Calculated properties

r2SCAN+rVV10 gives the reaction Ti-O + NH3 → Ti-NH2 + H-O of one molecule with one Ti-O bond in TiO2 (amorphous) (after reaction at a single typical 2.02 Å bond, target Ti originally 6-fold coordinated by O, leaving O 3-fold by Ti at 109° and 129° to the bond) (remark: a learned potential made the glass; other bonds change too; the attacked bond doesn't fully break) a distance between the attacked Ti and the leaving O of 2.47 Å, a d(Ti–N) between the attacked atom and the N from the molecule of 2.08 Å, a distance between the N of the molecule and the transferred H of 3.17 Å and an O(leaving)–H(transferred) distance of 0.98 Å. r2SCAN+rVV10 gives the reaction Ti-O + H2O → Ti-OH + H-O of one molecule with one Ti-O bond in SrTiO3 (amorphous) (at one 1.83 Å bond picked as typical, with the attacked Ti bonded to 5 O, and the leaving O to 2 Ti and 2 Sr at angles of 90°, 94° and 129° to the bond, in the product) (remark: a learned potential made the glass; other bonds change too; the attacked bond doesn't fully break) a distance between the attacked Ti and the leaving O of 2.10 Å, a d(Ti–O) between the attacked atom and the O from the molecule of 2.00 Å, a distance between the O of the molecule and the transferred H of 3.71 Å and an O(leaving)–H(transferred) distance of 1.03 Å.